Calculated properties

Compound & Space group & System & Method & Result \\
\hline
RuSi2 & Cmce & temperature: 300, carriers: holes, doping: 19 & r2SCAN meta-GGA & effective phonon energy for polar optical scattering 51 meV; P-wave modulus (AMSET input) 365 GPa \\
BiCaTe4 & P-3m1 & temperature: 600, bands: hse06, carriers: holes, doping: 19 & phonons at Γ and the response to a field (r2SCAN) & effective phonon energy for polar optical scattering 16 meV \\
Ag2CdSnTe4 & I-4 & temperature: 600, carriers: electrons, doping: 19 & r2SCAN meta-GGA & effective phonon energy for polar optical scattering 17 meV; P-wave modulus (AMSET input) 59 GPa \\
TlSe-type InS2Tl & - & temperature: 300, bands: hse06, carriers: electrons, doping: 19 & phonons at Γ and the response to a field (r2SCAN+rVV10) & effective phonon energy for polar optical scattering 16 meV \\
InSe3TeTl3 & Cm & temperature: 600, bands: hse06, carriers: electrons, doping: 19 & phonons at Γ and the response to a field (r2SCAN+rVV10) & effective phonon energy for polar optical scattering 11 meV \\